Calculated properties

| Compound | System | Theory | La 6s share of the extra electron's orbital in the relaxed anion [%] | La 5d share of the extra electron's orbital in the relaxed anion [%] | Share of the extra electron's orbital in the relaxed anion that lies outside the free atoms' occupied shells [%] | Root-mean-square radius of the extra electron's orbital in the relaxed anion [Å] |
|---|---|---|---|---|---|---|
| gaseous LaCl2(NMe2) | name: dichloro(dimethylamido)lanthanum | ωB97M-V//ωB97X-D3(BJ) | 45 | 34 | 19 | 2.6 |